Simulation summary

[r2SCAN+U] Cu5V2O10 [P21/c]: enthalpy of formation = -1.4 eV/atom
[r2SCAN+rVV10] orthorhombic In(TeO3)F [No. 62]: density ρ = 5.35 g/cc, signed distance to the hull of all other phases (positive above) = 80 meV/atom, cohesive energy per atom = 4.12 eV/atom
[PBEsol] orthorhombic ScC [No. 59]: enthalpy of formation = -0.5 eV/atom
[strained cells' levels (r2SCAN, without spin-orbit coupling)] monoclinic Ca4SbBr5 [No. 12]: deformation potential E_def of the valence band = 3.2 eV
[HSE06] rhombohedral K2YHf2O2N3 [No. 166], temperature: 300: c-axis lattice thermal conductivity at room temperature from the Boltzmann transport equation with HSE06 = 2.48 W/(m·K)
[r²SCAN] cubic NaSrVSiO6 [No. 216]: magnetic moment per atom = 0.0 μB/atom
[G₀W₀@r2SCAN (with r2SCAN's spin-orbit coupling added)] tetragonal ordered Cs2SnBr1.5Cl4.5 [No. 99]: theoretical smallest direct gap from G0W0 with spin-orbit coupling = 4.84 eV, theoretical E_g,dir − E_g (G0W0+SOC) = 0.00 eV
[r²SCAN] BeAlAsTe [R3m], temperature: 300: lattice thermal conductivity along [001] at room temperature obtained by solving the BTE with r2SCAN force constants = 45.53 W/(m·K), κ_L(isotopically pure)/κ_L(natural) − 1 (r2SCAN, 300 K) = 16.4 %
[HSE06] orthorhombic Ca2LaGa3O8 [No. 26]: theoretical E_g = 4.5 eV
[r²SCAN] tetragonal ScSi [No. 141]: bulk elastic modulus = 106 GPa
[HSE06] monoclinic Ti2Ta2O9 [No. 12], temperature: 300: c-axis lattice thermal conductivity at room temperature from the Boltzmann transport equation with HSE06 = 4.42 W/(m·K)
[r2SCAN+U] triclinic Rb2Ni3SbO8 [No. 2]: average volume per atom = 14 Å3/atom
[Meep, on r2SCAN+rVV10 with the gap of HSE06] Hg3As2S6 [P-3]: extinction ratio of the wire grid at 193 nm = 28.5 dB, pass-axis transmittance of the wire grid at 193 nm = 28 %
[strained cells' stresses (r2SCAN+rVV10)] orthorhombic Ba3Bi2 [No. 62], temperature: 300, bands: hse06, carriers: holes, doping: 19: longitudinal (P-wave) modulus fed into AMSET = 42 GPa
[r2SCAN+rVV10] rhombohedral LiIn4AlSe3S5 [No. 160]: magnetic moment per atom = 0.0 μB/atom
[r²SCAN] orthorhombic MgTiSb2O8 [No. 35]: bulk elastic modulus = 194 GPa
[r2SCAN+U, with HSE06's ε∞] tetragonal NbWO5 [No. 85]: highest zone-centre vibrational frequency including the LO shift = 958 cm⁻¹, Δn(0) = 1.08
[HSE06+D3] monoclinic KO2 [No. 15] (remark: with a line 96% as strong at 152 cm⁻¹): dominant Raman peak frequency from the HSE06 hybrid functional = 111 cm⁻¹
[r²SCAN] triclinic PbBi6O12(1-10) surface [No. 2] (remark: perhaps lowered by a distortion): surface energy σ = 0.4 J/m²
[r²SCAN] orthorhombic TiV2B4(101) surface [No. 71]: work function = 4.4 eV
[HSE06] orthorhombic Cs2Hg2ZnSnSb4 [No. 31]: theoretical E_g = 0.0 eV
[r²SCAN] monoclinic Na2Zn2SiS5 [No. 4]: average volume per atom = 22 Å3/atom
[PBEsol] hexagonal BiInS2 [No. 193]: rigidity modulus = 13 GPa, E = 37 GPa
[DD-RSH-CAM with spin-orbit coupling] cubic Bi2Ti2O7 [No. 227]: theoretical lowest direct band-to-band transition energy minus band gap in DD-RSH-CAM = 0.00 eV